First-principles data

With ωB97M-V//ωB97X-D3(BJ), we obtain for the gas-phase dissociation GaH2(SiMe3)⁺ → GaH(SiMe3) + H⁺ (remark: not checked against measurements) a dissociation energy at 0 K of 8.79 eV.
Calculations on the dissociation of gas-phase FeF(CO)2⁺ into Fe(CO)2⁺ and F with ωB97M-V//ωB97X-D3(BJ) (remark: not checked against measurements) yield a dissociation energy at 0 K of 3.91 eV.
With ωB97M-V//ωB97X-D3(BJ), we obtain for the gas-phase dissociation HfH2F⁻ → HfH2⁻ + F (remark: not checked against measurements) a dissociation energy at 0 K of 7.11 eV.
Calculations on the gas-phase dissociation SH(NEtMe)⁻ (in loosely held pieces) → SH + NEtMe⁻ with ωB97M-V//ωB97X-D3(BJ) (remark: not checked against measurements) yield a dissociation energy at 0 K of 2.10 eV.
Calculations on the gas-phase dissociation SiF2(NHtBu)⁺ → SiF(NHtBu)⁺ + F with ωB97M-V//ωB97X-D3(BJ) (remark: not checked against measurements) yield a dissociation energy at 0 K of 6.19 eV.
Calculations on the gas-phase dissociation Ta(SiH3)Cl4⁻ → TaCl4⁻ + SiH3 with ωB97M-V//ωB97X-D3(BJ) (remark: not checked against measurements; a ground state's spin is unsure) yield a dissociation energy at 0 K of 2.43 eV.
With ωB97M-V//ωB97X-D3(BJ), we obtain for the gas-phase dissociation Pt(O2CH)2⁺ → Pt(O2CH)⁺ + O2CH (remark: not checked against measurements) a dissociation energy at 0 K of 3.77 eV.
With ωB97M-V//ωB97X-D3(BJ), we obtain for the gas-phase dissociation Fe(CO)3(NCMe)⁻ → Fe(CO)2(NCMe)⁻ + CO (NCMe: acetonitrile) (remark: not checked against measurements; the double hybrid and the other functionals disagree; spin-contaminated) a dissociation energy at 0 K of 1.15 eV.
With ωB97M-V//ωB97X-D3(BJ), we obtain for the Li⁺ + Cl dissociation channel of isolated LiCl⁺ (remark: not checked against measurements) a dissociation energy at 0 K of 0.51 eV.
Calculations on the gas-phase dissociation SiH(NEt2)⁺ → Si(NEt2)⁺ + H with ωB97M-V//ωB97X-D3(BJ) (remark: not checked against measurements) yield a dissociation energy at 0 K of 1.30 eV.
Calculations on the gas-phase formation of PH3⁺ from Ag(PH3)⁺ by elimination of atomic Ag with ωB97M-V//ωB97X-D3(BJ) (remark: not checked against measurements) yield a dissociation energy at 0 K of 4.35 eV.
Calculations on the dissociation of gas-phase TaF2Cl3⁺ into TaF2Cl2⁺ and Cl with ωB97M-V//ωB97X-D3(BJ) (remark: not checked against measurements) yield a dissociation energy at 0 K of 0.67 eV.
With ωB97M-V//ωB97X-D3(BJ), we obtain for the gas-phase dissociation CoCl2(NCMe)⁻ (in loosely held pieces) → CoCl2⁻ + MeCN (NCMe: acetonitrile) (remark: not checked against measurements) a dissociation energy at 0 K of 0.44 eV.
Calculations on the unimolecular decomposition MoCl2(OH)⁻ → Cl⁻ + MoCl(OH) in vacuum with ωB97M-V//ωB97X-D3(BJ) (remark: not checked against measurements) yield a dissociation energy at 0 K of 2.42 eV.
Calculations on the gas-phase dissociation GeMe(SiH3)⁻ → GeMe⁻ + SiH3 with ωB97M-V//ωB97X-D3(BJ) (remark: not checked against measurements) yield a dissociation energy at 0 K of 2.94 eV.
With ωB97M-V//ωB97X-D3(BJ), we obtain for the fragmentation pathway [SeO2Cl2]⁺ → SeO2Cl + [Cl]⁺ (gas phase) (remark: not checked against measurements) a dissociation energy at 0 K of 3.54 eV.
With ωB97M-V//ωB97X-D3(BJ), we obtain for the gas-phase dissociation nBuSH⁻ (in loosely held pieces) → nBu⁻ + SH (parent molecule: 1-butanethiol) (remark: not checked against measurements; the ion is at best metastable) a dissociation energy at 0 K of 2.58 eV.
With ωB97M-V//ωB97X-D3(BJ), we obtain for the dissociation of gas-phase SnF(NH2)⁺ into Sn(NH2)⁺ and F (remark: not checked against measurements) a dissociation energy at 0 K of 2.75 eV.
Calculations on the dissociation of gas-phase TiCl2Br2⁺ into TiCl2Br⁺ and Br with ωB97M-V//ωB97X-D3(BJ) (remark: not checked against measurements) yield a dissociation energy at 0 K of 1.49 eV.
Calculations on the dissociation of gas-phase SeH(SiH3)⁺ into Se(SiH3)⁺ and H with ωB97M-V//ωB97X-D3(BJ) (remark: not checked against measurements) yield a dissociation energy at 0 K of 3.19 eV.
With ωB97M-V//ωB97X-D3(BJ), we obtain for the gas-phase dissociation V(O)Me3⁻ → V(O)Me2⁻ + CH3 (remark: not checked against measurements; unsure, as CCSD(T) disagrees) a dissociation energy at 0 K of 2.31 eV.
With ωB97M-V//ωB97X-D3(BJ), we obtain for the unimolecular decomposition CoClBr2⁻ → Cl⁻ + CoBr2 in vacuum (remark: not checked against measurements) a dissociation energy at 0 K of 2.72 eV.
Calculations on the gas-phase dissociation GeH2(thf)⁻ (in loosely held pieces) → GeH2⁻ + THF (thf: tetrahydrofuran) with ωB97M-V//ωB97X-D3(BJ) (remark: not checked against measurements) yield a dissociation energy at 0 K of 0.31 eV.
With ωB97M-V//ωB97X-D3(BJ), we obtain for the unimolecular decomposition IrH(PF3)2⁻ → H⁻ + Ir(PF3)2 in vacuum (remark: not checked against measurements) a dissociation energy at 0 K of 4.60 eV.